Task: estimate the DD-RSH-CAM result for an As-for-Ga substitution (AsGa) in AlGaSb$_{2}$ (#115) (chemically ordered alloy) (remark: spin-orbit coupling matters here, and is left out).
Answer: (0/+) thermodynamic transition level above the valence band edge 0.52 eV and (0/+) thermodynamic transition level below the conduction band edge 0.64 eV

Q: What does r2SCAN on HSE06 geometries give for an Y-for-La substitution neighboring an Y-for-La substitution (YLa–YLa) in hexagonal lanthanum(III) oxide (#164) (+1 charge state, S = 1/2, symmetry close to Cs)?
A: The total lanthanum spin population is 0.00 electrons, the total oxygen spin population is 1.02 electrons and the total yttrium spin population is -0.02 electrons.